{"formula": "monoclinic HfO₂", "case": "Sn_Hf-Sn_Hf, charge +1, spin 1/2, about C1 symmetry, nucleus: Hf with 7 O at 2.03 to 2.21 Å, 2.18 Å from the atom with the most spin", "xc": "DFT-HSE06", "remark": "the isotropic part lacks core polarization", "principal ¹⁷⁷Hf hyperfine value (smallest in size) [MHz]": -15.2, "principal ¹⁷⁷Hf hyperfine value (middle in size) [MHz]": -16.2, "principal ¹⁷⁷Hf hyperfine value (largest in size) [MHz]": -17.7}